Computed values

[r2SCAN+rVV10] BaSr2PbCl8 (space group Pmmm): energy above hull = 23 meV/atom, cohesive energy = 4.21 eV/atom, density = 3.83 g/cm³, formation energy with spin-orbit coupling = -2.540 eV/atom
[DFT-r2SCAN] LaCu4Zn2 (space group I4/mmm): absorption of a small sphere in water (400 to 700 nm) = 17 μm²/μm³, absorption of a small sphere in water (700 to 1350 nm) = 4.9 μm²/μm³